Computed values

Within DFT-HSE06, I_S (site 2 of 3) in orthorhombic Cu₂ZnSiS₄ (substituted fraction x = 1/16) is found to have an a-axis lattice constant of 7.386 angstrom, a b of 6.509 angstrom, a c of 6.314 angstrom, a ⟨d⟩ from the doped site to its 4 NNs of 2.670 angstrom and an atomic volume change ΔΩ/Ω_0 of 3.509 %. Rb substituting for Ba (site 2 of 3) in Ba5Hf4S13 [I4/mmm] (1 in 10) was studied in DFT-r2SCAN, where its a-axis lattice constant equals 4.992 angstrom, its c equals 45.58 angstrom, its ⟨d⟩ from the doped site to its 12 NNs equals 3.566 angstrom and its atomic volume change ΔΩ/Ω_0 equals 0.150 %. Ga substituting for Si (site 1 of 2) in orthorhombic SiAs2 [Pbam] (1 in 16) was studied in r2SCAN+D3(BJ), where its a-axis lattice constant equals 9.972 angstrom, its b equals 14.91 angstrom, its c equals 3.672 angstrom, its ⟨d⟩ from the doped site to its 4 NNs equals 2.437 angstrom and its atomic volume change ΔΩ/Ω_0 equals -1.286 %. La2Pt4CuSi3 [C222] was studied in DFT-r2SCAN, where its a-axis lattice constant equals 6.071 angstrom, its b equals 6.090 angstrom and its c equals 9.895 angstrom.